Calculated properties

Compound & Case & Method & Remark & Result \\
\hline
Ge(001)-(2×1) with all other surface sites capped by Cl & reaction H* + H* → H2(g) (recombinative desorption) at the two atoms of one dimer (Ge-H and Ge-H), periodic surface cell, 2.56 nm² & rev-vdW-DF2//r2SCAN+rVV10 & r2SCAN+rVV10 missed its lab check on barriers & activation barrier 1.85 eV; reverse barrier (from the adsorbed products) 1.01 eV \\
a-SiO$_2$ with a surface OH coverage of 4.1 per nm² & reaction O-[C4H12NSi]* + Hf(OiPr)4 → O-Hf(OiPr)3* + [C4H12NSi]OiPr (Hf(OiPr)4 = tetraisopropoxohafnium) at a full inhibitor layer of bis(dimethylamino)dimethylsilane (bound by SiMe2(NMe2)2 + H* → SiC4H12N* + C2H7N; 2.1 per nm²), less one molecule per cell,, simulation cell cross-section 1.45 nm² & optB88-vdW//r2SCAN+rVV10 & not checked against measurements; an unconfirmed saddle; crowded by its periodic images; one patch of a glass that a learned potential made; the reference layer relaxed to a lower form; the slab has a lower form & activation barrier (from the adsorbed state) 1.72 eV \\
a-HfO$_2$ with a surface OH coverage of 6.7 per nm² & reaction GeH4 → GeH3* + H* (with the H going to the surface's O), simulation cell cross-section 1.19 nm² & ωB97M-V//r2SCAN+rVV10 & r2SCAN+rVV10 missed its lab check on barriers; one patch of a glass that a learned potential made; other bonds change too & activation barrier (from the adsorbed state) 1.10 eV; transition-state energy (relative to the separated reactants) 0.64 eV \\
bare cubic TaN(100), distorted & reaction MoO2Cl2 → MoOCl2* + O*, simulation cell cross-section 1.54 nm² & optB88-vdW//r2SCAN+rVV10 & r2SCAN+rVV10 missed its lab check on barriers; a higher saddle may lie on the way; its electronic state is in doubt; other bonds change too; the ideal slab's distortion is peculiar to this cell; the saddle may be that of another motion & activation barrier (from the adsorbed state) 1.17 eV; transition-state energy (relative to the separated reactants) -4.81 eV \\
Si(001)-(2×1)-Cl surface & reaction SiH4(g) + Cl* → SiH3* + HCl(g) (exchange with a surface group; the two bonds swap partners) at a surface Ge atom next to Ge, periodic surface cell, 2.36 nm² & RPBE//r2SCAN+rVV10 & not checked against measurements; other bonds change too & activation barrier (from the adsorbed state) 2.24 eV; transition-state energy (relative to the separated reactants) 2.33 eV; reverse barrier (from the adsorbed products) 1.11 eV \\
clean (111) surface of copper & reaction Zr(NMe2)4 → C8H23N4Zr* + H* (by C-H scission; Zr(NMe2)4 = tetrakis(dimethylamido)zirconium), simulation cell cross-section 0.88 nm² & RPBE//r2SCAN+rVV10 & r2SCAN+rVV10 missed its lab check on barriers; crowded by its periodic images & activation barrier (from the adsorbed state) 0.56 eV; transition-state energy (relative to the separated reactants) 2.10 eV \\
W(110) with a terrace Br coverage of 0.9 nm⁻² & etch step *WBr2 + *Br → WBr3(g) (the W is an adatom, and takes Br from the terrace), 1.13 nm^2 surface supercell & r2SCAN+rVV10 & not checked against measurements & activation barrier 1.44 eV; reverse barrier (from the adsorbed products) 0.27 eV \\
silicon oxycarbide (amorphous, 9 at% C, 0 at% H, model formula Si$_{42}$C$_{10}$O$_{64}$) & reaction Si-O + H2O → Si-OH + H-O of one molecule with one Si-O bond, for the bond with the lowest-energy transition state found & r2SCAN+rVV10 & barely checked against measurements; the glass is a bond-switching model; probably about 0.2 eV too low, to judge by coupled cluster on molecules & activation barrier (from the molecule's lowest state beside the bond) 0.34 eV \\